Simulation summary

Within the study of adsorption in HSE06+D4 (starting from r2SCAN+rVV10's structures), the (001) surface of CsI2 (space group I4/mmm) is found to have a CO adsorption energy (HSE06+D4) of -0.20 eV.

Within the study of adsorption in HSE06+D4 (starting from r2SCAN's structures), the (110) surface of CsMn4Cl9 (space group I41/a) is found to have a CO adsorption energy (HSE06+D4) of -0.39 eV.

CsCu3O2 (0001) (space group P-3m1, No. 164) was studied in the study of adsorption in HSE06+D4 (starting from r2SCAN's structures), where its CO adsorption energy (HSE06+D4) equals -0.27 eV.

Within the study of adsorption in HSE06+D4 (starting from r2SCAN's structures), CdGe2P4Zn (100) (space group I-4, No. 82) is found to have a CO adsorption energy (HSE06+D4) of -0.37 eV.

The (010) surface of GaAl4Sb5 (space group Imm2) was studied in the study of adsorption in HSE06+D4 (starting from r2SCAN's structures), where its CO adsorption energy (HSE06+D4) equals -0.71 eV.

Ca2CuP3Zn2 (11-20) (space group P6_3/mmc, No. 194) (slab: large) was studied in the study of adsorption in HSE06+D4 (starting from r2SCAN's structures), where its CO adsorption energy (HSE06+D4) equals -0.91 eV.

Within the study of adsorption in HSE06+D4 (starting from r2SCAN's structures), the (010) surface of wolframite-type MgMoO4 (space group P2/c) (slab: large) is found to have a CO adsorption energy (HSE06+D4) of -0.38 eV, a H2O adsorption energy (HSE06+D4) of -0.89 eV and a HSE06+D4 adsorption energy difference (CO minus H2O) of 0.51 eV.

The (110) surface of RbCuO (space group I4/mmm) was studied in the study of adsorption in HSE06+D4 (starting from r2SCAN's structures), where its CO adsorption energy (HSE06+D4) equals -1.42 eV.